Calculated properties

When Hf1 S4 Se4 Ti2 Zr1 in C2/m, No. 12 is calculated with r2SCAN+D3(BJ), the mean distance from Zr to its 6 nearest neighbours is 2.620 Å and the mean distance from Hf to its 6 nearest neighbours is 2.603 Å.
We ran r2SCAN+D3(BJ) on Hf1 S2 Se4 Ti1 Zr1 in P1̄, No. 2 and found that its mean distance from Zr to its 6 nearest neighbours is 2.616 Å.
We ran r2SCAN meta-GGA on Sn4Hf3ZrS12 in Pm and found that its mean distance from Zr to its 6 nearest neighbours is 2.573 Å and its mean distance from Hf to its 6 nearest neighbours is 2.549 Å.
When Hf1 Te6 Ti2 Zr1 in Pm, No. 6 is calculated with r2SCAN meta-GGA, the mean distance from Zr to its 6 nearest neighbours is 2.933 Å and the mean distance from Hf to its 6 nearest neighbours is 2.910 Å.
When ZrV3Mo2Ge4 in Amm2 is calculated with r2SCAN meta-GGA, the mean distance from Zr to its 6 nearest neighbours is 2.720 Å.
When Zr2HfTaC2N2 in C2/m is calculated with r2SCAN meta-GGA, the mean distance from Zr to its 6 nearest neighbours is 2.314 Å.
When C4 Hf5 N2 Zr1 in C2/m, No. 12 is calculated with r2SCAN meta-GGA, the mean distance from Zr to its 6 nearest neighbours is 2.349 Å and the mean distance from Hf to its 6 nearest neighbours is 2.298 Å.
When Hf1 S16 Sn6 Zr1 in Cm, No. 8 is calculated with r2SCAN+D3(BJ), the mean distance from Zr to its 6 nearest neighbours is 2.563 Å and the mean distance from Hf to its 6 nearest neighbours is 2.539 Å.
When Ge4 Hf1 Mo2 Zr3 in Amm2, No. 38 is calculated with r2SCAN meta-GGA, the mean distance from Zr to its 6 nearest neighbours is 2.786 Å.
When Hf3ZrS8 in Cm is calculated with r2SCAN+D3(BJ), the mean distance from Zr to its 6 nearest neighbours is 2.558 Å and the mean distance from Hf to its 6 nearest neighbours is 2.536 Å.
When Hf1 Mo4 O16 Zr1 in Pm, No. 6 is calculated with r2SCAN meta-GGA, the mean distance from Zr to its 6 nearest neighbours is 2.082 Å and the mean distance from Hf to its 6 nearest neighbours is 2.057 Å.
When Ge1 O8 Si1 Zr2 in P2/m, No. 10 is calculated with r2SCAN meta-GGA, the mean distance from Zr to its 6 nearest neighbours is 2.079 Å.
When C4 N1 Ti2 Zr3 in Imm2, No. 44 is calculated with r2SCAN meta-GGA, the mean distance from Zr to its 6 nearest neighbours is 2.289 Å.
We ran r2SCAN meta-GGA on C6 Hf1 Y4 Zr1 in C2/m, No. 12 and found that its mean distance from Zr to its 6 nearest neighbours is 2.373 Å and its mean distance from Hf to its 6 nearest neighbours is 2.352 Å.
We ran r2SCAN meta-GGA on C8 Nb2 Sc2 Ti3 Zr1 in C2/m, No. 12 and found that its mean distance from Zr to its 6 nearest neighbours is 2.248 Å and its mean distance from Ti to its 6 nearest neighbours is 2.229 Å.